{"compound": "Cs2Pd(NO3)4", "space_group": "P21/c", "method": "DFT-r2SCAN", "formation enthalpy [eV atom⁻¹]": -0.73}
{"compound": "InIrSe3", "space_group": "R-3", "method": "r2SCAN+rVV10", "electron effective mass m* [mₑ]": 0.16}
{"compound": "Au4Ba2GeSi3", "space_group": "P-4m2", "method": "DFT-r2SCAN", "distance between the nearest gold and silicon atoms [Å]": 2.60, "distance between the nearest gold and germanium atoms [Å]": 2.64, "distance between the nearest barium and germanium atoms [Å]": 3.46}
{"compound": "MgRh6Y5", "space_group": "Immm", "method": "DFT-r2SCAN", "lightness in the CIE L*a*b* color space": 75, "CIE 1976 a* coordinate": 3, "CIE b*": 17, "C*ab": 17}